[ωB97M-V/SMD//B3LYP-D4] first transition state in the aqueous cleavage of the Si-As bond of SiH2(OH)-AsH2 (a cluster model of arsenic-doped silicon) by water (helped by NH3), 3 further explicit waters, etchant at 1 mol/L, associative path; at this point: Si-O forms and H transfer: WBI(Si–As_leaving) = 0.94, IAO charge on the central Si atom = 0.96 e, partial charge on the leaving arsenic from intrinsic atomic orbital analysis = -0.14 e, WBI of the forming Si–O bond = 0.38